Calculated properties

* TiMg2GeO6 [No. 146], uniaxial [0001] strain of -1.6%: LDA electron effective mass 1.28 m_e
* InScN2 [No. 166]: LDA (VWN) electron effective mass 0.70 m_e
* InSc3O6 [Cm]: WC electron effective mass 0.53 m_e
* PbCd2F6 [I4/mmm]: GLLB-SC electron effective mass 0.54 m_e
* PtTiS4 [No. 10]: GGA-PBE (remark: doubtful: the gap is so narrow that the bands may be inverted) electron effective mass 0.41 m_e
* KYTi2O6 [P4/mmm]: r²SCAN (remark: doubtful) electron effective mass 0.62 m_e
* Y2GeSiO7 [No. 8], uniaxial [001] strain of -1.5%: vdW-DF-cx electron effective mass 0.48 m_e
* GaInO3 [No. 155], -0.5% isotropic strain within the (11-20) plane: GGA-PBE electron effective mass 0.17 m_e
* NbTaO5 [No. 10], -1.2% isotropic strain within the (001) plane: GGA-PBEsol (remark: doubtful) electron effective mass 0.72 m_e
* Li2NaRbO2 [No. 31], uniaxial [001] strain of +1.2%: PBE+D4 electron effective mass 0.46 m_e
* Rb2Mg2SbBi [No. 99]: PBE+D3(BJ) electron effective mass 0.10 m_e
* HfSiC2 [No. 160]: GGA-PBEsol electron effective mass 0.85 m_e
* Mo4SeTe7 [Pm], -1.5% biaxial strain in the (001) plane: LDA (remark: doubtful) electron effective mass 0.47 m_e
* CsBiF4 [R-3m], at 1.5 GPa: GGA-PBEsol (remark: doubtful) electron effective mass 1.21 m_e
* BaPbHf2O6 [P4/mmm], -2.4% biaxial strain in the (001) plane, other dimensions held: vdW-DF electron effective mass 0.65 m_e
* 4H-silicon carbide, +1.5% isotropic strain within the (0001) plane: PBEsol+D3 electron effective mass 0.34 m_e [experiment: unstrained SiC (4H, P63mc): electron mass 0.36 m_e (conductivity)]
* PbCdTe2 [No. 156]: r²SCAN electron effective mass 0.32 m_e
* In3GaP4 [P-43m], -3% biaxial strain in the (001) plane: PW91 electron effective mass 0.08 m_e
* HgNa2O2 [No. 139], +0.8% isotropic strain within the (001) plane: PW91 electron effective mass 0.56 m_e
* ZnCd3S2Se2 [No. 160]: GGA-PBEsol electron effective mass 0.08 m_e
* Ga4Se3S [No. 156]: r²SCAN+D3(BJ) electron effective mass 0.23 m_e
* ZrGeSi2O8 [No. 156]: r²SCAN electron effective mass 0.71 m_e
* Sr2TiSnO6 [P4/mmm]: GGA-PBE electron effective mass 0.68 m_e
* InAlN2 [P3m1]: RPBE+D3 electron effective mass 0.16 m_e
* HfSi2O6 [No. 21], shear strain of +1.2% between the [100] and [001] directions: GGA-PBE electron effective mass 0.59 m_e
* ZnMgNa2As2 [No. 115]: LDA electron effective mass 0.07 m_e
* double perovskite InKCs2F6, shear strain of +1.5% between the [110] and [001] directions: LDA electron effective mass 0.67 m_e
* Mg2GeSiO6 [R3]: r²SCAN electron effective mass 0.41 m_e
* ZrHfGe2O8 [No. 3], same cell size and shape as HfZrTi2O8: PBEsol+U electron effective mass 0.57 m_e
* SiO2 (silica) [No. 33]: GGA-PBE electron effective mass 0.55 m_e [experiment: SiO2 (amorphous): electron mass 0.5 m_e (film, tunnelling effective mass, thermally grown thin oxide, Fowler-Nordheim tunnelling)]
* ScMg4RbAs4 [No. 10]: r²SCAN+rVV10 electron effective mass 0.43 m_e
* SnPbO2 [No. 99], uniaxial [001] strain of +2%: PBE+D3(BJ) electron effective mass 0.28 m_e